DFT results

formula & system & method & remark & result \\
\hline
N vacancy with added H and F near the interface of Si3N4 on the polar faces of GaN & Ga-face (0001) GaN/a-Si3N4 interface 1, 1.2 Å into the Si3N4 & HISS & one site in one model; not checked against measurements & binding energy of H and F relative to the free atoms (positive = bound), charge +3 in initial and final configurations 9.25 eV; binding energy of H and F relative to the free atoms (positive = bound), charge +1 in initial and final configurations 8.31 eV; binding energy of H and F relative to the free atoms (positive = bound), charge 0 in initial and final configurations 6.29 eV; binding energy of H and F relative to the free atoms (positive = bound), charge -1 in initial and final configurations 6.53 eV; binding energy (positive if bound) relative to a free H atom and a free F atom (Fermi level at the VBM of GaN) 9.25 eV; binding energy (positive if bound) relative to a free H atom and a free F atom (Fermi level at mid-gap of GaN) 8.31 eV \\
O vacancy with added H and F near the interface of HfO2/SiO2 on Si(001) & a-SiO2, 0.1 Å from interface 1 = upper Si(001) surface in contact with SiO2 & r²SCAN & one site in one model; not checked against measurements & binding energy of H and F relative to the free atoms (positive = bound), charge 0 in initial and final configurations 7.38 eV; binding energy (positive if bound) relative to a free H atom and a free F atom (Fermi level at the VBM of Si) 7.38 eV; binding energy (positive if bound) relative to a free H atom and a free F atom (Fermi level at mid-gap of Si) 7.38 eV; binding energy (positive if bound) relative to a free H atom and a free F atom (Fermi level at the CBM of Si) 7.38 eV \\